| compound | theory | remark | result |
|---|---|---|---|
| amorphous In$_{2}$O$_{3}$-SnO$_{2}$-ZnO-HfO$_{2}$ (molar ratio 26.6:45.6:16.5:11.4) | r²SCAN with HSE06's shift | a learned potential made the glass | refractive index at 633 nm 2.075 |
| a-La0.46Hf0.36Si0.18O1.77 | r²SCAN+rVV10 | a learned potential made the glass | density ρ 6.717 g/cm3; E-modulus 94.5 GPa; average cation coordination 6.26; average distance between bonded atoms 2.262 Å; E_form -3.63 eV/atom |
| amorphous C$_{0.4}$H$_{0.4}$Si$_{0.2}$ (2.053 g/cc) | r²SCAN with HSE06's shift | a learned potential made the glass; this method failed a lab check: refractive index | refractive index at 633 nm 2.206 |
| a-Zn0.52Ga0.48O1.24 | r²SCAN+rVV10 | a learned potential made the glass | density ρ 5.257 g/cm3; E-modulus 92.8 GPa; average cation coordination 4.28; average distance between bonded atoms 1.928 Å; E_form -1.79 eV/atom |
| a-In0.45Ga0.33Zn0.22O1.39 | r²SCAN with HSE06's shift | a learned potential made the glass | refractive index at 633 nm 2.040 |
| a-SiOxNy (O:N = 39:61) | DFT (r2SCAN) | a learned potential made the glass | ε(0) 6.59 |
| amorphous Si86B14 oxynitride with 28% N | r²SCAN with HSE06's shift | a learned potential made the glass | calculated band gap energy by the Tauc method 5.59 eV; refractive index at 633 nm 1.613 |
| amorphous Sn39Zn34Ga14Mg13 oxide | r²SCAN+rVV10 | a learned potential made the glass | density ρ 5.820 g/cm3; E-modulus 114 GPa; average cation coordination 5.03; average distance between bonded atoms 2.017 Å; E_form -1.87 eV/atom |
| a-Ge0.18Si0.19As0.23Se0.4 | r²SCAN+rVV10 | a learned potential made the glass | density ρ 4.084 g/cm3; E-modulus 26.8 GPa; mean coordination number (MCN) 2.96; average distance between bonded atoms 2.398 Å; E_form -0.147 eV/atom |
| a-Ge0.3Si0.1As0.11Te0.49 | r²SCAN+D3 | a learned potential made the glass | calculated band gap excluding tail states 1.15 eV |
| a-Si0.3Te0.34S0.36 | r²SCAN+rVV10 | a learned potential made the glass | density ρ 3.161 g/cm3; E-modulus 11.1 GPa; mean coordination number (MCN) 2.61; average distance between bonded atoms 2.336 Å; E_form -0.319 eV/atom |
| Co0.78P0.22 metallic glass | DFT (r2SCAN) | a learned potential made the glass | density ρ 8.051 g/cm3; mean coordination number (MCN) 11.9; average distance between bonded atoms 2.481 Å; E_form -0.125 eV/atom |
| amorphous W49Zn29Al22 | DFT (r2SCAN) | a learned potential made the glass | density ρ 12.37 g/cm3; mean coordination number (MCN) 12.2; average distance between bonded atoms 2.781 Å; E_form 0.249 eV/atom |
| a-MgSiTaOxNy (Mg:Si:Ta = 39:39:22, O:N = 77:23) | DFT (r2SCAN) | a learned potential made the glass | E_form -2.466 eV/atom |
| amorphous Al88Sr12 oxynitride with 41% N | DFT (r2SCAN) | a learned potential made the glass | ε(0) 10.1 |
| a-Si0.51Mg0.4Ta0.09O1.645 | DFT (r2SCAN) | a learned potential made the glass | E_form -2.918 eV/atom |
| a-Ta0.4La0.31Hf0.29O2.045 | r²SCAN with HSE06's shift | a learned potential made the glass | calculated band gap energy by the Tauc method 4.99 eV; refractive index at 633 nm 2.092 |
| a-Al0.39Si0.3K0.21Ca0.1O1.39 | r²SCAN+rVV10 | a learned potential made the glass | density ρ 2.554 g/cm3; E-modulus 67.6 GPa; average cation coordination 5.00; average distance between bonded atoms 2.165 Å; E_form -3.04 eV/atom |
| amorphous Zr60Ba40 oxide | r²SCAN with HSE06's shift | a learned potential made the glass | calculated band gap energy by the Tauc method 5.28 eV; refractive index at 633 nm 1.996 |
| a-In0.62Zn0.24Si0.14O1.45 | r²SCAN with HSE06's shift | a learned potential made the glass | refractive index at 633 nm 2.010 |
| a-As0.09Sb0.49Se0.42 | DFT (r2SCAN) | a learned potential made the glass | ε(0) 31.1 |
| a-Hf0.45Nb0.24Si0.23Al0.08O2.08 | DFT (r2SCAN) | a learned potential made the glass | ε(0) 14.4 |
| amorphous Hf51Ti27Si22 oxide | r²SCAN+rVV10 | a learned potential made the glass | density ρ 6.427 g/cm3; E-modulus 121 GPa; average cation coordination 5.62; average distance between bonded atoms 1.986 Å; E_form -3.42 eV/atom |
| a-La0.73Ba0.17Hf0.1O1.465 | r²SCAN with HSE06's shift | a learned potential made the glass | calculated band gap energy by the Tauc method 4.75 eV; refractive index at 633 nm 2.042 |